Computed values

ordered Hf$_{0.5}$Zr$_{2.5}$N$_4$ (R$\bar{3}$m) by r2SCAN => enthalpy of formation -1.78 eV/atom
HgO$_2$Sr (R$\bar{3}$m) by DD-r2SCANH with spin-orbit coupling => calculated band-gap energy 5.15 eV
BCo$_2$ (I4/mcm), (101) slab by r2SCAN => WF 4.41 eV
Cu$_2$NbO$_{11}$Ta$_3$ (Cc) by r2SCAN+U => density 7.44 g/cm^3, decomposition energy (negative if stable) 27 meV per atom